Calculated properties

Formula; Space group; System; Method; Remark; Result
WBr5* + Si* → WBr4* + SiBr* step on Si-terminated tetragonal WSi2(112) bearing a Si precoverage of 14.5 atoms per nm²; -; 1.24 nm² cell; rev-vdW-DF2; "this method missed its lab check on clean surfaces' barriers; it may split as it lands; the surface itself rearranges; the search may have missed a lower arrangement of the layer; only an estimate, as no saddle converged"; activation barrier from reactants adsorbed at infinite separation 1.49 eV
a 4-atom Pd cluster on Si(111), with one CH3 on each top Si atom; -; lowest form found, unreacted with the surface; r2SCAN+rVV10; "this method missed its lab check; an atom lies within the surface; the lowest form lies wholly beneath the top layer; the flat form isn't level"; cohesive energy per atom of the adsorbed cluster, including its bonding to the surface, vs. free atoms (positive = bound) 3.86 eV
monoclinic ZrO2; #14; chlorine–scandium complex (Cl_O–Sc_Zr), in its lowest form at each charge; DFT-r2SCAN; not checked against measurements; "lowest principal elastic dipole moment at charge +2 and E_F = E_v (positive sign: defect expands the lattice) 5.1 eV; middle eigenvalue of the elastic dipole tensor, charge state +2, E_F at the valence band maximum (positive for lattice expansion) 6.8 eV; largest principal elastic dipole component, q = +2, Fermi level referenced to and set at the VBM (positive sign for lattice dilation) 12.2 eV"
Ge-Ge bond scission of the Ge model cluster Ge(OH)3-GeH3 by HF in the presence of H3O⁺ in water; -; 3 further explicit waters, etchant at 1 mol/L, its parts already together, associative path; B3LYP-D4/C-PCM; "this method missed its lab check; ωB97M-V's barriers for Ge and SiGe are far above those from measured etch rates"; Gibbs free energy increase at 25 °C between the two points that define the ωB97M-V barrier 188.7 kJ mol⁻¹
displacement of 4 H2O from [Zn(H2O)6]²⁺(aq) by C6H12NO4⁻(aq) to form [Zn(C6H12NO4)(H2O)2]⁺(aq); -; ligand, in any protonation state: bicinate; r2SCAN-D4/SMD//B3LYP-D4 with no outer waters; "the same calculation in ωB97M-V/SMD missed its lab check; the method's mean absolute error on like measurements is 10.1 log units"; binding constant expressed as log10 K at 25 °C 15.7
HfZrO4; Pc; Ga on Hf's site next to Ti on Hf's site, an ordered alloy, in its lowest form at each charge; DFT-HSE06; not checked against measurements; "relaxation volume of the defect with charge -1, electron chemical potential at the VBM -1.8 Å^3; trace of the relaxation volume tensor for q = -1, E_F at the CBM -3.6 Å^3; change in formation energy per unit tensile biaxial strain in the (001) plane for charge state -1 with the Fermi level at the valence band maximum 6 meV/%; rate of change of formation energy with axial tensile strain, stress applied along [100] only, charge -1, electron chemical potential at the valence band maximum -30 meV/%"
perovskite SrTiO3 with 4 Sr replaced by Ba in a supercell of 8 formula units; -; one quasi-random cell, (110) film clamped to the lattice of SrRuO3, space group Ama2; DD-PBE0 on r2SCAN+rVV10 geometries; "not checked against measurements; functionals give different space groups; for one orientation of the dopants"; computed band gap 3.41 eV
Si-Si bond of Si(OH)2-Si on an edge of an H-terminated ten-atom silicon cluster (a (100) surface model), oxidized by H2O2 in the presence of NH3 in water; -; 3 further explicit waters, etchant at 1 mol/L, its parts already together, multistep oxidation; ωB97M-V/SMD//B3LYP-D4; this method missed its lab check; "electronic energy of the pre-reaction complex with respect to the separated reactants -58.2 kJ mol⁻¹; relative electronic energy of TS1 (Si–O bond forming, separated reactants = 0) -32.4 kJ mol⁻¹; ΔE_elec of the intermediate (adduct) vs. separated reactants -54.1 kJ mol⁻¹; E_el(TS2) − E_el(separated reactants) for Si-O bond formation, Si-Si and O-O bond cleavage and H transfer -31.3 kJ mol⁻¹; electronic energy change from the isolated reactants to the product complex -575.1 kJ mol⁻¹"
amorphous In-Ga-Zn oxide (In:Ga:Zn = 2:1:2); -; "O atom (neighbours Ga at 1.84 Å (which has 4 O), Zn at 1.97 Å (3 O), In at 2.08 Å (4 O); 2.7 Å from the defect) at an O vacancy holding one H (charge +1; as H on metal; the missing O was bonded to 2 In and 1 Zn; nearest metals In at 2.0 Å, Zn at 2.1 Å, In at 2.1 Å, Zn at 2.9 Å and Ga at 3.6 Å)"; LAK on r2SCAN geometries; "such values missed their lab check; a learned potential made the glass"; "¹⁷O quadrupolar coupling constant C_Q 4.68 MHz; η_Q 0.68"
cubic diamond (C); -; aluminum–aluminum complex (Al_C–Al_C), charge +1, spin 1/2, about Cs symmetry, nucleus: C with 4 C at 1.50 to 1.56 Å, 1.5 Å from the atom with the most spin; r2SCAN on HSE06 geometries; -; Voronoi spin population of the atom 0.003 electrons
amorphous SiO2 with 4.1 OH per nm²; -; "band of the Si-O stretch of O bonded to Hf and Si (mixed with the motion of the slab's own bonds; one mode per cell) at the reacting site after the step O-H* + HfCl4 → O-HfCl3* + HCl, 1.5 nm² cell"; rev-vdW-DF2; "one small patch, and a learned potential made the glass; the product may have lower forms"; d_avg of the bonds involved in the stretching mode 1.599 angstrom
clean m-HfO2(-111) surface with an adsorbed Mg_4 cluster; -; unreacted with the surface; HSE06+D3(BJ)//r2SCAN+rVV10; "the same calculation in r2SCAN+rVV10 missed its lab check; the flat form isn't level"; E_upright/heaped − E_flat 0.21 eV
one extra Ge atom in carbon-doped silicon oxide (SiCOH) with a 1:3 methyl-to-Si ratio; -; mean over cells' lowest sites; PBEsol on r2SCAN geometries; "not checked against measurements; the glass is a bond-switching model"; E(2+/0) - E_VBM 1.82 eV
thermal ALD of Cu on Cu(111) from Cu(hfac)(cod), then CH3CH2OH; -; doses: 10 Pa for 2 s then 100 Pa for 10 s, with 5 s purges, cod: 1,5-cyclooctadiene, hfac: hexafluoroacetylacetonate; a mean-field microkinetic model on optB88-vdW//rev-vdW-DF2 (worse than guessing on published processes); "this model missed its lab check; the precursor already loosens a ligand as it lands; the model has no sink for the precursor's carbon, so any that stays limits growth"; onset temperature of the ALD window in a scan from 50 to 400 °C 50 °C
cubic Y2O3; #206; tin at the yttrium position (Sn_Y), on the Y site with 6 O neighbours at a mean 2.28 Å, net spin 1 μB at charge -2 and 0 μB at charge -3; DFT-HSE06; one charge is never the lowest (negative U); "offset ΔQ of the potential energy curve minima for charge states -2 and -3 2.29 amu^½ Å; largest atomic displacement between the -2 and -3 charge states 0.17 angstrom"
amorphous InGaO_x (In/Ga = 1/2); -; "O atom (bonded to 1 In and 2 Ga; 2.99 Å from the defect) at interstitial H (charge -1; as a hydroxyl; nearest metals Ga at 2.3 Å, Ga at 2.5 Å, In at 2.5 Å, Ga at 2.9 Å and In at 3.0 Å)"; LAK on r2SCAN geometries; "such values missed their lab check; a learned potential made the glass; metals trap two of the electrons, and in HSE06 such forms are almost never as stable as charge +1; includes a lasting rearrangement of the glass"; ¹⁷O quadrupolar coupling constant C_Q 4.81 MHz
anion-doped polar o-Hf0.5Zr0.5O2 with 3.12% of the anion sites occupied by N and 1.56% of the O sites vacant as charge compensation; -; clamped to the polar phase's (111) plane at -2% biaxial strain, in its own lowest orientation, one quasi-random Hf16Zr16O61N2 cell; r2SCAN+rVV10; -; "effective number of nearest neighbors of N 3.9; mean bond length at N sites 2.123 angstrom"
C2H4 adsorbed on single-layer WS2 without a substrate; -; coverage 0.72 per nm², intact; r2SCAN+rVV10; -; "minimum nonbonded C(ads)···S(surf) distance 3.50 angstrom; maximum adsorption-induced C–H bond length change 0.002 angstrom; largest change in C–C bond distance upon adsorption 0.001 angstrom"
Ge; #227; ordered alloy with boron at a site fraction x = 1/16 on the germanium sublattice, neutral Ge15B cell of symmetry F-43m, in shear on (111) along [11-2], other stresses relaxed; DFT-r2SCAN; on a k-mesh that may miss the band edges; computed band gap at 35% shear strain (highest occupied to lowest unoccupied level, zero if the dopant adds carriers) 0.00 eV
wurtzite (B4) ZnO with a bare (10-10) surface; -; "surface Zn atom (bonded to 3 O, and to S of the adsorbate; 0.1 Å above the adsorbate-free surface's top heavy atom; Zn-O 1.96 to 2.09 Å, Zn-adsorbate S 2.34 Å) beside reacted H2S (split into SH (on Zn) and H (on O)), coverage 0.75 per nm²"; PBEsol ΔSCF on r2SCAN+rVV10 geometries; "its lab check passed, but had no case like this; other products may be lower"; Zn 2p3/2 core-level shift with respect to the substrate line 0.79 eV
ordered Ga0.75Al0.25P; #215; cerium at the aluminum position (Ce_Al), an ordered alloy, with the pure elements as reservoirs; r2SCAN with HSE06 band edges; not checked against measurements; "defect formation energy E^f for a mid-gap Fermi level 1.10 eV; q minimizing the formation energy E_f(q) at E_F = E_g/2 above the VBM 0.00 e"
amorphous-phase GeSe; -; reaction Ge-Ge + H2O → Ge-OH + H-Ge of one molecule with one Ge-Ge bond, at one 2.56 Å bond picked as typical, with the attacked Ge bonded to 1 Se and 2 Ge, and the leaving Ge to 1 Se and 3 Ge at angles of 98°, 128° and 132° to the bond, with the molecule beside it, before it reacts; r2SCAN+rVV10; "a learned potential made the glass; other bonds change too"; "Ge···Ge separation between the attacked centre and the departing atom 2.56 angstrom; r(Ge_attacked–O_molecule) 3.89 angstrom; interatomic distance between the reacting molecule's O and the migrating H 1.00 angstrom; r(leaving Ge···transferred H) 4.17 angstrom"
SiH3CH3(ads) → CH3(ads) + SiH3(ads) on hexagonal MoSi2(10-11) (Si termination); -; -; harmonic transition-state theory on rev-vdW-DF2; this method missed its lab check on barriers; "log10 k_f(200 °C) in s⁻¹ -6.3; log10 k_f(300 °C) in s⁻¹ -3.3; log10 k_f(400 °C) in s⁻¹ -1.1; log10 of the reverse rate coefficient in s⁻¹ per surface site at 300 °C, for unit coverages of the reacting species -8.3; log10 of the reaction probability per gas-surface collision at 300 °C -15.4"
adsorbate-free Co(0001); -; reaction WF6 → WF5* + F* (dissociative adsorption), 0.84 nm² cell; rev-vdW-DF2//r2SCAN+rVV10; not checked against measurements; "reaction energy relative to the separated reactants -0.34 eV; ΔE_rxn from the separated reactants to the product, at the most favourable site found -0.52 eV"